{"formula": "3R-MoTe₂", "case": "-1.5% equibiaxial strain in (0001)", "xc": "r2SCAN+rVV10", "lattice strain perpendicular to the (0001) planes [%]": 1.099}
{"formula": "Ti₂ZnN", "sg": "P6₃/mmc, #194", "case": "+1% equibiaxial strain in (0001)", "xc": "r²SCAN", "lattice strain perpendicular to the (0001) planes [%]": -0.529}
{"formula": "MgCd2S3", "sg": "P-3m1", "case": "+1.5% biaxial strain in the (0001) plane", "xc": "r²SCAN", "lattice strain perpendicular to the (0001) planes [%]": -1.126}
{"formula": "ScInSb₂S₆", "sg": "R3m, #160", "case": "-3% equibiaxial strain in (0001)", "xc": "r2SCAN+rVV10", "lattice strain perpendicular to the (0001) planes [%]": 2.374}
{"formula": "ilmenite ZnSnO₃", "case": "+1.5% equibiaxial strain in (0001)", "xc": "r²SCAN", "lattice strain perpendicular to the (0001) planes [%]": -1.285}
{"formula": "WC-type MoC", "case": "+2% equibiaxial strain in (0001)", "xc": "r²SCAN", "lattice strain perpendicular to the (0001) planes [%]": -0.728}
{"formula": "Ga₂BP₃", "sg": "P3m1, #156", "case": "-0.75% equibiaxial strain in (0001)", "xc": "r²SCAN", "lattice strain perpendicular to the (0001) planes [%]": 0.271}
{"formula": "LuAl₂Si₂", "sg": "P3̄m1, #164", "case": "-0.8% equibiaxial strain in (0001)", "xc": "r²SCAN", "lattice strain perpendicular to the (0001) planes [%]": 0.576}
{"formula": "Y₃As₂Bi", "sg": "P3̄m1, #164", "case": "-1.6% equibiaxial strain in (0001)", "xc": "r²SCAN", "lattice strain perpendicular to the (0001) planes [%]": 1.304}
{"formula": "WMo₂Se₂Te₄", "sg": "P6̄m2, #187", "case": "-3% equibiaxial strain in (0001)", "xc": "r2SCAN+rVV10", "lattice strain perpendicular to the (0001) planes [%]": 1.274}
{"formula": "Ba₂Rh₂Zn", "sg": "R3̄m, #166", "case": "-1.6% equibiaxial strain in (0001)", "xc": "r²SCAN", "lattice strain perpendicular to the (0001) planes [%]": 0.298}
{"formula": "Ti₂Se", "sg": "P6₃/mmc, #194", "case": "-1.2% equibiaxial strain in (0001)", "xc": "r²SCAN", "lattice strain perpendicular to the (0001) planes [%]": 0.741}
{"formula": "RbAlPH", "sg": "P6₃mc, #186", "case": "-1.5% equibiaxial strain in (0001)", "xc": "HSE", "lattice strain perpendicular to the (0001) planes [%]": 1.003}
{"formula": "CuInAl₃GaO₈", "sg": "R3m, #160", "case": "-1% equibiaxial strain in (0001)", "xc": "HSE", "lattice strain perpendicular to the (0001) planes [%]": 0.711}
{"formula": "RaMgPH", "sg": "P3m1", "case": "-1% biaxial strain in the (0001) plane", "xc": "r²SCAN", "lattice strain perpendicular to the (0001) planes [%]": 0.899}
{"formula": "Mg₇S₂Se₃Te₂", "sg": "R3m, #160", "case": "+1% equibiaxial strain in (0001)", "xc": "GGA-PBEsol", "lattice strain perpendicular to the (0001) planes [%]": -0.806}